* tetragonal rutile tin(IV) oxide, In_{Sn}-Nb_{Sn} pair, charge +1, spin 1/2, about Cs symmetry, nucleus: Sn with 6 O at 2.06 to 2.08 Å, 3.7 Å from the atom with the most spin: HSE06 (remark: the isotropic part lacks core polarization) isotropic ¹¹⁹Sn hyperfine coupling a 12.0 MHz, axial ¹¹⁹Sn hyperfine coupling b (A∥ = a + 2b) -0.45 MHz